RuO2 (P42/mnm), F migration by the interstitial mechanism | PBEsol on rescaled r2SCAN geometries (remark: not checked against measurements; run without spin, though r2SCAN would give the crystal moments; an unconverged hop may be higher; a lower path may have been missed) | classical migration barrier in the [001] direction (no zero-point correction) 0.13 eV | E_m along [001] (incl. r2SCAN ZPE) 0.11 eV
VSi2 (P6222), He migration by the interstitial mechanism | r²SCAN (remark: not checked against measurements; reaching this path from the most stable site may cost more) | classical migration barrier in the [001] direction (no zero-point correction) 0.11 eV | zero-point-corrected activation energy for migration in the [001] direction 0.09 eV
TaN (P-62m), He migration by the interstitial mechanism | r2SCAN+rVV10 on rescaled r2SCAN geometries (remark: not checked against measurements) | classical migration barrier in the [001] direction (no zero-point correction) 0.15 eV | E_m along [001] (incl. r2SCAN ZPE) 0.18 eV